{"formula": "stack of amorphous HfO2 on monolayer WS2", "case": "the stack's interface 1", "xc": "HSE06+D3(BJ)", "remark": "one small model of the interface; this method missed its lab check", "valence band offset (VBM of monolayer WS2 less that of amorphous HfO2) [eV]": 1.26, "conduction band offset (CBM of amorphous HfO2 less that of monolayer WS2) [eV]": 2.23}
{"formula": "gaseous SbMe2(NCO)", "case": "name: (isocyanato)dimethylantimony", "xc": "ωB97M-V//ωB97X-D3(BJ)", "r_rms of the orbital vacated on vertical ionisation [Å]": 2.1}
{"formula": "H-terminated Si(100)-(2×1) (one H per dimer atom)", "case": "band of the wag of CH2 bonded to C and N (mixed with the umbrella of CH3 bonded to C; one mode per cell) at the reacting site after the step Si-H* + Hf(NEtMe)4 → Si-NEtMe* + HfH(NEtMe)3, slab model with a cell area of 1.2 nm²", "xc": "r2SCAN+rVV10", "remark": "the product may have lower forms", "vibrational frequency in the harmonic approximation [1/cm]": 1374}
{"formula": "interfacial Ti at coincident Cu(111)/3C-SiC(-1-1-1) (C-terminated)", "case": "preferred site, area per solute 0.72 nm², surface cell ratio 13:9, relative rotation 13.9°, residual SiC strain -1.4% / -1.4%", "xc": "DFT (r2SCAN)", "remark": "an idealized interface, with no sites tried inside the SiC", "distance between the titanium solute and its closest carbon neighbor [Å]": 2.10, "distance between the titanium solute and its closest copper neighbor [Å]": 2.55, "distance between the titanium solute and its closest silicon neighbor [Å]": 2.62, "net Bader charge of the Ti solute [e]": 1.63, "titanium solute atomic volume from Voronoi analysis [Å^3]": 11.4}
{"formula": "the aqueous cleavage of the Ge-O bond of Ge(OH)3-OGeH3 (a cluster model of GeO2) by water", "case": "3 further explicit waters, in pure water, associative path", "xc": "PBE0-D3(BJ)/SMD//B3LYP-D4", "remark": "this method missed its lab check", "Gibbs energy change ΔG for forming the prereaction complex from the separated reactants at 25 °C [kJ/mol]": 11.1, "Gibbs free energy of the first intermediate (adduct) relative to the separated reactants at 25 °C [kJ/mol]": 36.2, "Gibbs free energy change from the separated reactants to the second intermediate, an adduct, at 25 °C [kJ/mol]": 61.9, "free energy of adduct intermediate IM3 with respect to the isolated reactants at 25 °C [kJ/mol]": 38.1, "TS4 Gibbs energy ΔG referenced to the separate reactants at 25 °C (Ge–O bond rupture) [kJ/mol]": 39.6, "relative free energy of the product complex (PC) at 25 °C, with the sum of the isolated reactants set to zero [kJ/mol]": 14.4}
{"formula": "interstitial H in a non-crystalline In-Ga-Zn mixed oxide (In:Ga:Zn = 1:4:1 by moles of metal)", "case": "N = 174 atoms, sample 1, EF − E_CBM = 0, with respect to ½H2", "xc": "DFT (r2SCAN)", "remark": "a learned potential made the glass; not checked against measurements; includes a lasting rearrangement of the glass", "ΔEf of OH adjacent to two trapped electrons at its lowest-energy site (q = -1) [eV]": 0.33}
{"formula": "OH-terminated amorphous HfO2 (6.7 OH nm⁻²)", "case": "MoCl5 adsorbed on a full inhibitor layer of bis(dimethylamino)dimethylsilane (bound by SiMe2(NMe2)2 + H* → SiC4H12N* + C2H7N; 1.7 per nm²), 1.19 nm² periodic slab model", "xc": "transition-state theory on HSE06-D3(BJ)//r2SCAN+rVV10", "remark": "not checked against measurements; its electronic state is in doubt; one patch of a glass that a learned potential made; with estimated vibrations", "Ea(molecular desorption, 400 °C) in the Arrhenius rate law [eV]": 0.75, "log10 of the rate coefficient for molecular desorption in s⁻¹ at 250 °C": 9.3, "log10 of the rate coefficient for molecular desorption in s⁻¹ at 400 °C": 11.0, "log10 of the rate coefficient for molecular desorption in s⁻¹ at 550 °C": 12.0}
{"formula": "amorphous In-Ga-Zn oxide (In:Ga:Zn = 3:1:1)", "case": "O atom (bonded to 1 In, 1 Ga and 1 Zn; 3.86 Å from the defect) at interstitial H (charge -1; as a hydroxyl; nearest metals Ga at 2.4 Å, Zn at 2.7 Å, Ga at 2.8 Å, Zn at 2.8 Å and Zn at 3.0 Å)", "xc": "LAK on r2SCAN geometries", "remark": "such values missed their lab check; a learned potential made the glass; it may ionize in a larger cell; metals trap two of the electrons, and in HSE06 such forms are almost never as stable as charge +1; includes a lasting rearrangement of the glass", "¹⁷O quadrupole coupling C_Q (eQV_zz/h) [MHz]": 3.70}
{"formula": "amorphous In-Ga-Zn oxide (In:Ga:Zn = 1:1:2)", "case": "O atom (bonded to 1 In and 2 Ga; 2.93 Å from the defect) at an O vacancy (charge +2; the missing O was bonded to 1 Ga and 2 Zn; nearest metals Zn at 2.4 Å, Zn at 2.5 Å, Ga at 3.0 Å, Zn at 3.6 Å and Zn at 3.6 Å)", "xc": "DFT (r2SCAN)", "remark": "such values missed their lab check; a learned potential made the glass", "¹⁷O quadrupole coupling C_Q (eQV_zz/h) [MHz]": 4.67, "quadrupole asymmetry parameter η": 0.88}
{"formula": "YPdSi", "sg": "Pmmn", "case": "r2SCAN structure, axes a < c < b", "xc": "hybrid DFT (HSE06)", "product of bulk resistivity and electron mean free path for current along a, with constant mean free path [×10⁻¹⁶ Ω m²]": 17.4, "b-axis ρ₀λ figure of merit in the constant-mean-free-path approximation [×10⁻¹⁶ Ω m²]": 27.7, "(ρ₀λ)_c, constant mean free path [×10⁻¹⁶ Ω m²]": 43.8, "ρ0λ from the directionally averaged conductivity in the constant-mean-free-path approximation [×10⁻¹⁶ Ω m²]": 25.8}
{"formula": "amorphous indium gallium zinc oxide with an atomic ratio of In:Ga:Zn = 4:1:1", "case": "O atom (bonded to 2 In, 1 Ga and 1 Zn at 2.00 to 2.24 Å), defect-free, melt-quenched sample 2", "xc": "DFT (r2SCAN)", "remark": "such values missed their lab check; a learned potential made the glass", "¹⁷O quadrupole coupling C_Q (eQV_zz/h) [MHz]": -1.91, "quadrupole asymmetry parameter η": 0.37}
{"formula": "bare Ru(0001) surface", "case": "band of the skeletal bend at N bonded to two C and two Ru (mixed with the skeletal bend at Ru bonded to N and 9 Ru; the 3rd highest in wavenumber of 3 such; one mode per cell) at the reacting site before the step NMe2* + H* → HNMe2 (earlier: HNMe2 dissociates at a bond to H), slab model with a cell area of 1.0 nm²", "xc": "rev-vdW-DF2", "remark": "not checked against measurements", "absolute IR intensity A per cell (E-field perpendicular to the surface) [km/mol]": 0.0}